First-principles data

| Crystal | Symmetry | Case | Theory | Remark | Result |
|---|---|---|---|---|---|
| bare ruthenium(0001) | - | reaction Ta(NMe2)5 → Ta(NMe2)4* + NMe2* (Ta(NMe2)5 = pentakis(dimethylamido)tantalum) at a full inhibitor layer of butanethiol (bound by BuSH → C4H9S* + ½ H2; 5.7 per nm²), less one molecule per cell,, cell footprint 1.57 nm² | optB88-vdW//r2SCAN+rVV10 | not checked against measurements; from a constrained structure, not a true saddle | E_TS relative to the separated reactants 5.36 eV; E_TS − E_IS, with the adsorbed state as initial state (IS) 6.33 eV; E_TS(inhibited) − E_TS(uninhibited), each at its best site 6.91 eV |
| gas-phase reaction GaF2 → GaF + F | - | - | PBE0-D3(BJ) | - | Ga-L bond length in the reactant (L = leaving ligand, bound through F) 1.749 Å; total Wiberg-Mayer bond index to the leaving ligand 0.77; relaxed bond force constant k_relaxed for the bond that dissociates 382 N/m; q_Bader(leaving ligand) in the reactant -0.70 e; D_e (frozen fragment geometries) 286 kJ mol⁻¹ |
| dissociation of aqueous [Ir(OH)3(H2O)3] into H⁺ and [Ir(OH)4(H2O)2]⁻ | - | - | ωB97M-V/SMD//B3LYP-D4 with 12 explicit outer waters | this method missed its lab check; the method's mean absolute error on like measurements is 1.6 log units | dissociation constant (pKa, 25 °C) 9.9; standard reaction free energy ΔG° at 25 °C 56.5 kJ mol⁻¹ |
| substitutional La on the W site in freestanding 2H-WSe2 monolayer | - | - | rev-vdW-DF2 | such values missed their lab check | (-2/-1) charge transition level above the VBM 1.48 eV; (-2/-1) charge transition level below the CBM 0.12 eV; vacuum-aligned ε(-1/-2) -3.84 eV |
| wurtzite InN | P63mc | - | DFT-PBEsol | the host's gap nearly or wholly closes in this functional | N–In stretching force constant for the 4 nearest In neighbors 6.8 eV/Å² |
| the reaction cyclo[CCH2CH2CHCHCHCH2CH]* → cyclo[CCH2CHCHCHCHCH2CH]* + H* on Al-terminated θ-CuAl2(001) | - | - | rev-vdW-DF2 | not checked against measurements | ΔE_rxn (species adsorbed separately) 0.65 eV |
| hydroxylated α-quartz SiO2(0001) (9.7 geminal silanols/nm²) | - | etch step (*O)2Si(OH)2 + HCOOH(g) → (*O)Si(OCHO)(OH)2 + *OH (HCOOH breaking the Si-O back bond), computational cell spanning 1.44 nm² in the surface plane | HSE06-D3(BJ)//r2SCAN+rVV10 | - | computed initial thin-slab band gap including surface states 7.64 eV; E_HOMO (slab, before reaction, vs. vacuum) -9.30 eV; lowest unoccupied level of the slab relative to the vacuum level before reaction -1.66 eV; computed E_g of the thin slab at the TS, surface states included 6.98 eV; computed gap between the highest occupied and lowest unoccupied levels of the thin slab with adsorbed products, including surface states 7.35 eV |
| amorphous Si28B6P4O75 (BPSG, 3 B : 2 P : 14 Si) | - | reaction B-O + HF → B-F + H-O of one molecule with one B-O bond, for cleavage of one typical 1.36 Å bond between the B under attack (bound to 3 O) and the departing O (bound to 1 B and 1 Si, bond angle 127°) | rev-vdW-DF2 on r2SCAN+rVV10 geometries | the same calculation in r2SCAN+rVV10 missed its lab check on reaction energies; the glass is a bond-switching model; the attacked bond doesn't fully break | energy of reaction from the separated gas molecule and glass, negative when energetically favored -0.27 eV |
| NbCl5 on a clean germanium (100) surface, p(2×2) reconstruction with asymmetric (buckled) dimers | - | adsorbed as the whole molecule, 0.78 per square nanometre | ωB97M-V//r2SCAN+rVV10 | the same calculation in r2SCAN+rVV10 missed its lab check; partly dissociated, with a bond stretched by over 18% | E_ads (negative for stable adsorption) -2.18 eV |
| the reaction MoO(HCl)(NH2)Cl2* → MoO(NH2)Cl2* + HCl* on Mo/N-terminated β-Mo2N(001) | - | - | r2SCAN+rVV10//rev-vdW-DF2 | the same calculation in rev-vdW-DF2 missed its lab check; the saddle is mainly another motion than the bond's breaking | forward barrier E_a,fwd, referenced to the adsorbed reactant 0.80 eV |
| amorphous In-Ga-Zn oxide (In:Ga:Zn = 3:1:1) | - | O atom (neighbours In at 2.03 Å (which has 6 O), In at 2.06 Å (6 O), In at 2.09 Å (6 O)), defect-free, quenched sample 2, 1 eV broadening, energy scale calibrated to ZnO's measured peak | r2SCAN with half a core hole | such values missed their lab check; a learned potential made the glass | O K-edge absorption threshold (taken at a cross-section of 0.25 Mb) 531.43 eV; normalized first moment of the O K-edge XAS spectrum over 528–548 eV 538.62 eV; photon energy of the 1st of 2 absorption maxima at the oxygen K edge 533.5 eV; absorption peak position E_peak at the O K edge (peak 2 of 2) 538.2 eV |
| a free-standing (010) film of 6 cation layers cut from polar orthorhombic (Pca21) ZrO2 | - | polar axis c, with 4 H2O taken up on each face per 27 Å² cell | r2SCAN+rVV10 | not checked against measurements; some molecules are loosely bound and turn easily; sensitive to the arrangement of H | interplanar spacing of cation planes 1 and 2, indexed from the surface with the higher vacuum energy level 2.336 Å; interplanar spacing of cation planes 2 and 3, indexed from the surface with the higher vacuum energy level 2.705 Å; interplanar spacing of cation planes 3 and 4, indexed from the surface with the higher vacuum energy level 2.369 Å; interplanar spacing of cation planes 4 and 5, indexed from the surface with the higher vacuum energy level 2.685 Å; interplanar spacing of cation planes 5 and 6, indexed from the surface with the higher vacuum energy level 2.480 Å |
| CaNi2Si | P6_3/mmc | - | r2SCAN with spin–orbit coupling | not checked against measurements | S_F, summed over both spins 30.0 Å⁻²; average Fermi velocity 6.28 ×10⁵ m/s; density of states at the Fermi level 0.539 states/(eV atom) |
| gaseous SeH(OMe)⁺ | - | doublet, cation of: hydrido(methoxo)selenium | ωB97X-D3(BJ) | - | zero point energy (ZPE) 1.363 eV; lowest normal-mode frequency (harmonic) 35 cm^-1; highest harmonic frequency ω_max 3209 cm^-1 |
| decomposition of surface-bound SiHF2 to surface-bound SiF2 and hydrogen adatom on Mo(321) | - | - | rev-vdW-DF2 | this method missed its lab check | forward barrier E_a,fwd, referenced to the adsorbed reactant 0.15 eV |
| low-density amorphous InGaZnO4 (4.75 g/cm³) | - | Ga atom (bonded to 4 O at 1.81 to 1.99 Å), sample 2, generated by quenching, no defect introduced | LAK on r2SCAN geometries | such values missed their lab check; a learned potential made the glass | NQCC C_Q for Ga-71 26.8 MHz |